First-principles data

crystal & space group & system & theory & remark & result \\
\hline
bixbyite In2O3 & - & hydrogen–zinc defect pair (H_i–Zn_In), charge 0, C1 symmetry, local vibrational mode: the 2nd highest of 3, a bend or wag of H across its bond to O & HSE06 at r²SCAN's lattice & - & ω_harm 1144 cm-1 \\
non-crystalline SiO2 carrying 4.1 OH per nm² of surface & - & F atom (in FN; bonded to N; accepting an H bond from O) of reacted NF3 (split into FNO (with O from the slab, with no bond to the surface) and 2 × F (on Si)), surface concentration Γ = 0.69 nm⁻² & HSE06 ΔSCF on r²SCAN+rVV10 geometries & its lab check passed, but had no case like this; one small patch, and a learned potential made the glass; the surface is metastable, as it has a lower form; other products may be lower; less sure, as electrons probably drifted into a level that the hole pulls down & BE(F 1s) relative to E_vac of the surface prior to adsorption (single-line experimental calibration) 690.54 eV \\
bare Mo(110) & - & reaction MoCp2H2 → MoH(C5H5)2* + H* (MoCp2H2 = bis(cyclopentadienyl)dihydridomolybdenum) at a full inhibitor layer of (dimethylamino)trimethylsilane (bound by SiMe3(NMe2) → SiC5H14N* + ½ H2; 2.0 per nm²), less one molecule per cell,, 1.54 nm² cell, gas at 10 Pa & transition-state theory on rev-vdW-DF2//r²SCAN+rVV10 & not checked against measurements; from a constrained structure, not a true saddle; the true top may be higher; with estimated vibrations & log₁₀ of the net reaction rate per surface site (s⁻¹) at 150 °C, side reactions ignored 4.2; log₁₀ of the net reaction rate per surface site (s⁻¹) at 250 °C, side reactions ignored 4.2; log₁₀ of the net reaction rate per surface site (s⁻¹) at 350 °C, side reactions ignored 4.1 \\
monoclinic HfO2 & P2_1/c, no. 14 & hafnium self-interstitial (Hf_i), N↑ − N↓ equivalent to 1 μB at q = +1 and 0 μB at q = 0, higher-lying local minimum at q = +1 & r²SCAN & the host also self-traps holes; such energies were too low in their lab check & vertical emission energy for radiative capture of a hole by the defect in charge state 0 3.13 eV; vertical photoionization energy for hole emission from charge state +1 4.47 eV \\
Y-Ta co-doped m-HfO2 (P21/c), 3.12 cat% Y and 3.12 cat% Ta & - & fully relaxed, single Hf30YTaO64 SQS & r²SCAN+rVV10 & - & mass density ρ 10.050 g/cm³; effective polar phonon frequency 344 cm-1 \\
bare ruthenium(0001) versus amorphous HfO2, OH coverage 6.7 nm⁻² & - & initial uptake of bis(ethylcyclopentadienyl)ruthenium after the inhibitor (dimethylamino)trimethylsilane (100 Pa; a layer with a one-molecule gap in each cell wherever it stays), at 10 Pa precursor & transition-state theory on rev-vdW-DF2//r²SCAN+rVV10 (no better than guessing on published processes) & this method missed its lab check on sticking probabilities; first steps on ideal surfaces, not a film's selectivity; one patch of a glass that a learned potential made; this approach missed its lab check on selectivity; uptake on HfO2 is rough; uptake on Ru(0001) may be too high & log10[uptake rate on Ru(0001) / uptake rate on HfO2] at 150 °C 24.2; log10[uptake rate on Ru(0001) / uptake rate on HfO2] at 250 °C 20.7 \\
amorphous In-Ga-Zn oxide (In:Ga:Zn = 1:3:6) & - & O atom (neighbours Ga at 1.88 Å (which has 4 O), Zn at 2.02 Å (4 O), Zn at 2.03 Å (5 O), Zn at 2.05 Å (4 O)), defect-free, quenched sample 2, 1 eV broadening, energy scale calibrated to ZnO's measured peak & r²SCAN with half a core hole & such values missed their lab check; a learned potential made the glass & rising-edge energy at 0.25 Mb in the O K-edge absorption spectrum 532.63 eV; O K-edge XAS intensity-weighted average energy (IWAE, 528–548 eV) 539.14 eV; energy of the 1st of 2 peaks in the oxygen K-edge X-ray absorption spectrum 537.3 eV; hν at the 2nd of 2 O K-edge absorption maxima 545.8 eV \\
clean (110) surface of tungsten & - & reaction Hf(MeCp)2Me(OMe) → Hf(MeCp)2(OMe)* + Me* (Hf(MeCp)2Me(OMe) = methoxo(methyl)bis(methylcyclopentadienyl)hafnium) at a full inhibitor layer of ethanol (bound by EtOH → C2H5O* + ½ H2; 6.7 per nm²), less one molecule per cell,, A = 1.48 nm², P = 10 Pa & transition-state theory on optB88-vdW//r²SCAN+rVV10 & not checked against measurements; a product has no bond to the surface, and might desorb; an unconfirmed saddle; the reference layer relaxed to a lower form; with estimated vibrations & log₁₀ of the net reaction rate per surface site (s⁻¹) at 150 °C, side reactions ignored -20.5; log₁₀ of the net reaction rate per surface site (s⁻¹) at 250 °C, side reactions ignored -18.2; log₁₀ of the net reaction rate per surface site (s⁻¹) at 350 °C, side reactions ignored -18.0 \\